DFT results

According to DD-PBE0 on HSE06 geometries, Ir_Al in aluminium nitride (charge +1, spin 1/2, about C1 symmetry, nucleus: N with 3 Al at 1.89 to 1.92 Å and 1 Ir at 1.98 Å, 1.98 Å from the atom with the most spin) has an a_iso(¹⁴N) of 1.41 MHz, a nitrogen-14 anisotropic hyperfine parameter (A∥ − a)/2 of 4.59 MHz, a CQ(¹⁴N) of 3.56 MHz and an atomic spin population (Voronoi partitioning) of 0.078 electrons.